Simulation summary

TlAgUSe3 (Cmcm, #63) / r2SCAN+rVV10 / net magnetic moment μ: 0.00 μ_B/atom
Ni4RhPt5 (P4/mmm, #123) / r2SCAN meta-GGA / net magnetic moment μ: 0.67 μ_B/atom
MgNi6Sb (Pmm2, #25) / r2SCAN meta-GGA / net magnetic moment μ: 0.00 μ_B/atom
ZnMn(CO3)2 (R-3, #148) / r2SCAN+U / net magnetic moment μ: 0.00 μ_B/atom
Mg3MnCo2 (Fd-3m, #227) / r2SCAN meta-GGA / net magnetic moment μ: 0.00 μ_B/atom
Y2MnCoSi2 (P-4m2, #115) / r2SCAN meta-GGA / net magnetic moment μ: 0.42 μ_B/atom
CoAlPaO6 (P312, #149) / r2SCAN+U / net magnetic moment μ: 0.00 μ_B/atom
Y8Sn5P (I-4) / r2SCAN meta-GGA / net magnetic moment μ: 0.06 μ_B/atom
LiInNpBr6 (P-31c) / r2SCAN+U / net magnetic moment μ: 0.00 μ_B/atom
YMnF5 (C2/c, #15) / r2SCAN+U / net magnetic moment μ: 0.00 μ_B/atom
Ba4AuSn (C2/c, #15) / r2SCAN meta-GGA / net magnetic moment μ: 0.04 μ_B/atom
Ti5TaAl2 (Pbam, #55) / r2SCAN meta-GGA / net magnetic moment μ: 0.00 μ_B/atom
La6CN2 (C2/m) / r2SCAN+rVV10 / net magnetic moment μ: 0.10 μ_B/atom
TaVFe4 (F-43m) / r2SCAN meta-GGA / net magnetic moment μ: 0.94 μ_B/atom
K3Fe(SO4)3 (R-3, #148) / r2SCAN+U / net magnetic moment μ: 0.00 μ_B/atom
Cs2CuPuBr6 (C2/m, #12) / r2SCAN+U / net magnetic moment μ: 0.50 μ_B/atom
Y2TiGaN (P4/mmm, #123) / r2SCAN meta-GGA / net magnetic moment μ: 0.34 μ_B/atom
TiTaPd6 (P4/mmm) / r2SCAN meta-GGA / net magnetic moment μ: 0.00 μ_B/atom
V2MoCr2 (R-3m, #166) / r2SCAN meta-GGA / net magnetic moment μ: 0.00 μ_B/atom
Sc14MgZr (Amm2, #38) / r2SCAN meta-GGA / net magnetic moment μ: 0.13 μ_B/atom
SrLa7Cu3ZnO16 (P1, #1) / r2SCAN meta-GGA / net magnetic moment μ: 0.00 μ_B/atom
VP4 (C2/c) / r2SCAN meta-GGA / net magnetic moment μ: 0.10 μ_B/atom
K4Pu3ZrS8 (R-3m) / r2SCAN+rVV10 / net magnetic moment μ: 1.00 μ_B/atom
Ba2FeInO5 (Imma, #74) / r2SCAN+U / net magnetic moment μ: 0.00 μ_B/atom
SrLaCuAlO5 (Pbcm, #57) / r2SCAN meta-GGA / net magnetic moment μ: 0.00 μ_B/atom
Mo3CrRh6 (P21/m) / r2SCAN meta-GGA / net magnetic moment μ: 0.00 μ_B/atom
ScTe (P-6m2, #187) / r2SCAN+rVV10 / net magnetic moment μ: 0.43 μ_B/atom
Sc4TaFe19P12 (Pm) / r2SCAN meta-GGA / net magnetic moment μ: 0.10 μ_B/atom
KTl3V2Cl9 (C2/m) / r2SCAN+U+rVV10 / net magnetic moment μ: 0.00 μ_B/atom
Zr3VIn2C2 (P3m1, #156) / r2SCAN meta-GGA / net magnetic moment μ: 0.00 μ_B/atom
NaPu5Br12 (C2/m, #12) / r2SCAN+rVV10 / net magnetic moment μ: 1.61 μ_B/atom
NaSrPuCl6 (P-31c, #163) / r2SCAN+U / net magnetic moment μ: 0.56 μ_B/atom